DFT results

Calculations on Ga(NMe2)3 adsorbed on bare wurtzite ZnO(10-10) (molecularly adsorbed at 0.75 per nm²) with r2SCAN+rVV10 (remark: not checked against measurements; counts from the monomer, though the vapour can be largely dimers) yield an energy of adsorption, negative when adsorption is favorable of -3.46 eV.
With r2SCAN+rVV10, we obtain for CF4(ads) on clean Ir(111) (molecularly adsorbed at 0.98 per nm²) (remark: this method missed its lab check) an energy of adsorption, negative when adsorption is favorable of -0.26 eV.
Calculations on amorphous Si3N4 with 4.3 NH2 and 4.3 NH per nm², with adsorbed W(CO)6 (molecularly adsorbed at 0.86 per nm²) with r2SCAN+rVV10 (remark: not checked against measurements; one small patch, and a learned potential made the glass; the surface is metastable, as it has a lower form; at best metastable, as a reacted form is lower in r2SCAN+rVV10) yield an energy of adsorption, negative when adsorption is favorable of -0.58 eV.
Calculations on Rh(CH2CHCH2)3* on NH-precovered Rh(111), 3.8 NH nm⁻² (periodic surface cell of 1.57 square nanometres) with optB88-vdW//rev-vdW-DF2 (remark: the same calculation in rev-vdW-DF2 missed its lab check on clean surfaces) yield an E_ad (negative = bound) of -1.10 eV.
With ωB97M-V//r2SCAN+rVV10, we obtain for ZnEt2 adsorbed on hydroxylated anatase TiO2(001), with 4.7 terminal OH per nm² (molecularly adsorbed at 0.78 per nm²) (remark: not checked against measurements; the real surface's reconstruction is left out) an energy of adsorption, negative when adsorption is favorable of -0.69 eV.
Calculations on CO adsorbed on Ru(0001), with a quarter layer of O in hcp hollows (2×2) (coverage 0.99 per nm², intact) with RPBE (remark: not checked against measurements) yield an energy of adsorption, negative when adsorption is favorable of -1.58 eV.
With ωB97M-V//r2SCAN+rVV10, we obtain for B(OiPr)3 adsorbed on α-cristobalite SiO2(101) with 4.9 single silanols per nm² (molecularly adsorbed at 0.61 per nm²) (remark: the same calculation in r2SCAN+rVV10 missed its lab check) an energy of adsorption, negative when adsorption is favorable of -1.00 eV.
With ωB97M-V//r2SCAN+rVV10, we obtain for HBr on dimer-reconstructed diamond(100) (2×1) with a single H on each dimer atom (molecularly adsorbed at 0.99 per nm²) (remark: not checked against measurements) an energy of adsorption, negative when adsorption is favorable of -0.18 eV.